lead bismuth telluride (PbBi2Te4) [I-4m2] / DFT-PBE / density: 7.236 g/cm³ / mean distance to the nearest neighbour: 3.144 Å / lattice constant a: 6.386 Å / lattice constant c: 12.78 Å / mean distance from the Pb site to its 6 nearest neighbours: 3.219 Å [observed: PbBi2Te4 (trigonal, R-3m): density = 7.93 g/cm³ (X-ray density)]
rock-salt ZrN, [001] axis strained by +2.25%, remaining dimensions unchanged / PET-OMAD-S (machine-learned potential) (remark: without LO-TO splitting) / highest zone-center phonon frequency: 492 cm⁻¹